polar orthorhombic (Pca21) HfO2 with Gd on 12.5% of the cation sites and F on 6.25% of the anion sites, stress-free, one quasi-random Hf28Gd4O60F4 cell, uniform polarization reversal through the tetragonal structure by DFT (PBEsol) (remark: not checked against measurements) -> switching barrier 78.0 meV per formula unit, energy of the reversed state relative to the start, with the dopants left in place 29.2 meV per formula unit, spontaneous polarization (half the charge switched along c) 48.0 μC/cm²
amorphous In-Ga oxide (In:Ga = 1:2), O atom (bonded to 3 Ga; 3.34 Å from the defect) at an O vacancy holding one H (charge +1; as H on metal; the missing O was bonded to 1 In and 3 Ga; nearest metals Ga at 1.9 Å, Ga at 1.9 Å, Ga at 2.2 Å, In at 2.3 Å and Ga at 3.4 Å) by DFT (r2SCAN) (remark: such values missed their lab check; a learned potential made the glass) -> quadrupole coupling C_Q of ¹⁷O 4.54 MHz, field-gradient asymmetry η 0.51
initial complex formed between ZrF4 and H2O2 in the gas phase before protolytic cleavage to Zr(OOH)F3 and HF, singlet by ωB97X-D3(BJ) -> entropy at 298 K and 1 bar relative to the separated reactants -139.3 J/(mol K), total Hirshfeld charge on the first reactant's atoms -0.17 e
wurtzite zinc monoxide, Cu-Sn pair (CuZn–SnZn), charge +2, spin 1/2, about C1 symmetry, nucleus: O with 1 Cu at 1.89 Å and 3 Zn at 1.95 to 2.01 Å, 1.89 Å from the atom with the most spin by r2SCAN on HSE06 geometries -> quadrupole coupling eQVzz/h of ¹⁷O -1.41 MHz, net spin on the atom (in its Voronoi cell) 0.087 electrons
amorphous InGaZnO_x (In/Ga/Zn molar ratio 2/1/3), O atom (bonded to 1 In, 1 Ga and 2 Zn; 2.52 Å from the defect) at interstitial H (charge -1; as a hydroxyl; nearest metals In at 2.3 Å, In at 2.5 Å, Zn at 2.5 Å, Zn at 2.6 Å and Zn at 2.7 Å) by DFT (r2SCAN) (remark: not checked against measurements; a learned potential made the glass; metals trap two of the electrons, and in HSE06 such forms are almost never as stable as charge +1; without the cell's charged background, about 0.2 eV higher per unit of positive charge; with the core hole its sign may differ) -> initial-state O 1s binding-energy shift (relative to its element's mean in the defect-free film) 0.04 eV, initial-state O 1s binding-energy shift (relative to the same atom without the defect) -0.21 eV
Si2H6* dissociation to SiH3SiH2* + H* on O/Ru(10-15) with 8.9 O atoms/nm², 1.35 nm² cell by RPBE//rev-vdW-DF2 (remark: the layer rearranges into a higher form than its reference, and a lower one may exist; an adsorbate has partly split; an adsorbed state may be short-lived; the search may have missed a lower arrangement of the layer; the barrier may be too low, as DFT didn't follow the whole path; the top lies below the separated reactants or products) -> reverse activation barrier from the separately adsorbed products 0.63 eV
isolated Ru atom on a WS2 monolayer under 3% in-plane biaxial tensile strain by r2SCAN+rVV10 (remark: this method missed its lab check on metal adatoms) -> adsorption energy from the free atom (negative if bound) -2.691 eV
gaseous VCl3(NiPr2), name: trichloro(diisopropylamido)vanadium by binary-encounter-Bethe (BEB) theory on G0W0 levels//ωB97X-D3(BJ) (remark: not checked against measurements) -> peak total electron-impact ionization cross section 33.1 Å², electron energy at the peak of the ionization cross section 74 eV
rearranged form of bare β-Si3N4(0001), one impact of a neutral 75 eV Ar atom, incident along the normal, aimed at a point 0.1 Å from the highest Si atom, on a line that passes 0.10 Å from Si 0.6 Å below the top and 1.66 Å from N at the top, slab at 0 K, depths below the host's highest atom, negative above it by r2SCAN molecular dynamics (remark: one trajectory, not a mean) -> kinetic energy of the slab (at 34.6 fs) 40.99 eV, kinetic energy of the slab (at 61 fs) 16.27 eV, kinetic energy of the slab (at 84.7 fs) 12.18 eV, kinetic energy of the slab (at 108.2 fs) 14.99 eV, kinetic energy of the slab (at 130.5 fs) 14.39 eV, kinetic energy of the slab (at 171.8 fs) 14.73 eV
4H-SiC(11-20) with 14.9 S per nm² adsorbed onto the initially bare surface, 1.07 nm² cell by HSE06//r2SCAN+rVV10 (remark: a rebuilt layer, which a real surface needn't reach; r2SCAN+rVV10 missed its lab check on level shifts) -> shift of the vacuum level from the unmodified surface (against the potential deep in the slab) 0.53 eV
interstitial H in non-crystalline In-Ge oxide of metal ratio In:Ge = 5:1, 155-atom sample no. 6, Fermi level at the conduction band minimum, against ½H2 by HISS (remark: a learned potential made the glass; the activation energy is too high, to judge by measurements on In-Ga-Zn oxides) -> lowest formation energy plus long-range migration barrier (charge +1) 0.19 eV
H2O2* → OOH* + H* over Mo(110) carrying 1.1 PhMe/nm², 1.75 nm² cell by rev-vdW-DF2 (remark: this method missed its lab check on clean surfaces' barriers; only an estimate, as no saddle converged; a reactant or product has no intact minimum; the clean surface's cell may differ in width; the clean surface's value is doubtful) -> energy of the transition state less that on the clean surface, both relative to the gas 0.01 eV
otherwise H-covered Si(110), band of the Ge-Cl stretch of Cl bonded to Ge (one mode per cell) at the reacting site before the step Cl* + H* → HCl(g) (at two top atoms that face each other across a trough (Ge-Cl and Ge-H)), 1.3 nm² cell by r2SCAN+rVV10 (remark: not checked against measurements) -> infrared intensity (per cell, field normal to the surface) 11 km/mol
HfSiO4 (I41/amd), interstitial Ag by r2SCAN with HSE06 band edges (remark: a lower state may be missing; the carriers may be the host's own; a further charge may be stable) -> lowest stable charge -1 e
amorphous In-Ga-O with In:Ga = 1:5, Ga atom (bonded to 5 O; 3.29 Å from the defect) at an O vacancy holding two H (charge 0; as two H on metals; the missing O was bonded to 3 Ga; nearest metals Ga at 1.9 Å, Ga at 1.9 Å, Ga at 2.1 Å, Ga at 3.1 Å and Ga at 3.6 Å) by HSE06 on r2SCAN geometries (remark: such values missed their lab check; a learned potential made the glass) -> quadrupole coupling C_Q of ⁷¹Ga 12.3 MHz
near-interfacial H_i defect in an a-Al2O3/a-SiO2 stack, 1.5 Å into the amorphous Al2O3 from interface 1, bonded to 1 O at charge +1, bonded to 2 Al at charge -1 by hybrid DFT (HSE06) (remark: one site in one model; its depth differs with its charge) -> net spin moment (charge state -1) 0.00 μB, length of the H atom's shortest bond, to Al (charge state -1) 1.684 Å, intrinsic atomic orbital (IAO) charge of the H atom (charge state -1) -0.28 e